We ran r²SCAN on HSE06 geometries on Mo on Sn's site in rutile SnO2 (space group P42/mnm) (charge 0, spin 1, about C2h symmetry, nucleus: Sn with 6 O at 2.05 to 2.07 Å, 3.72 Å from the atom with the most spin, mean of 2 alike) (remark: the isotropic part lacks core polarization) and found that its isotropic ¹¹⁹Sn hyperfine coupling constant A_iso is -94.8 MHz and its axial component b of the tin-119 hyperfine tensor (A∥ = A_iso + 2b) is -1.78 MHz.